Computed values

Within r2SCAN meta-GGA, Cr2FeB2 (P4/mbm) is found to have a maximum spin moment within an atomic sphere of 2.40 μ_B.
Within r2SCAN meta-GGA, orthorhombic La2ThS5 (Pnma) is found to have a hole eff. mass (c direction) of 0.74 mₑ, a hole mass along the a-axis of 0.87 mₑ and an effective hole mass parallel to b of 1.0 mₑ.
SrLa (R-3m) was studied in r2SCAN meta-GGA, where its La 5d electron count per atom (filled states) equals 2.3, its occupied La 5d band center relative to the Fermi level equals -0.85 eV, its La 4f electron count per atom (filled states) equals 0.1 and its occupied La 4f band center relative to the Fermi level equals -0.64 eV.
Within r2SCAN with spin–orbit coupling, monoclinic Ba3SeS2 (C2/c) is found to have a depth of the split-off band below the valence-band maximum of 0.26 eV, a valence-band spin splitting of 0.00 meV, a linear-in-k valence-band spin-splitting parameter of 0.00 eV Å, a conduction-electron spin splitting of 0.00 meV and a spin-splitting parameter α of the conduction band of 0.00 eV Å.
tetragonal KNaAmTaO5 (P4/nmm) was studied in r2SCAN meta-GGA, where its hole effective mass in the ab plane equals 12 mₑ.
orthorhombic Ba5SiSb2 (Pnma) was studied in r2SCAN+rVV10 shifted to the HSE06 gap, where its n(0) equals 3.47, its optical permittivity ε_opt equals 12.0, its optical constant n at 589 nm equals 3.55, its static electronic birefringence equals 0.193, its Δn(589 nm) equals 0.373 and its direct absorption onset at α = 1 μm⁻¹ equals 1.00 eV.
Within r2SCAN meta-GGA, rhombohedral Zr2Zn15Al2 (R-3m) is found to have an imaginary part of the interband dielectric function at 0.5 eV of 51, an imaginary part of the interband dielectric function at 0.75 eV of 44, an imaginary part of the interband dielectric function at 1 eV of 34, an imaginary part of the interband dielectric function at 1.25 eV of 30, an imaginary part of the interband dielectric function at 1.5 eV of 33 and an imaginary part of the interband dielectric function at 2 eV of 30.
Within HSE06 hybrid DFT, NdZnB5O10 (P21/c) (remark: 4f levels left out) is found to have a calculated E_g of 7.2 eV.
cubic Mg7Sb (Fm-3m) was studied in r2SCAN meta-GGA, where its wavelength of the dip in R(λ) equals 670 nm and its reflectivity at the dip wavelength equals 70 %.
tetragonal EuPt2H6 (P4/mmm) was studied in r2SCAN meta-GGA, where its average net Bader charge per Eu atom equals 1.52 e, its average net Bader charge per Pt atom equals -0.24 e and its average net Bader charge per H atom equals -0.17 e.
monoclinic BaYbFe4O7 (P21) was studied in HSE06 hybrid DFT, where its calculated E_g equals 2.1 eV.
Within r2SCAN meta-GGA, orthorhombic CaGdCuSeS2 (Cmcm) is found to have a magnitude of C_Q(Gd) of 213 MHz, a maximum gadolinium nuclear quadrupole resonance (NQR) frequency of 108 MHz, a V_zz at the Cu nucleus of 2.09 ×10²¹ V/m², a η_Q(Cu) of 0.59, a magnitude of C_Q(Cu) of 11.1 MHz and a maximum copper nuclear quadrupole resonance (NQR) frequency of 5.88 MHz.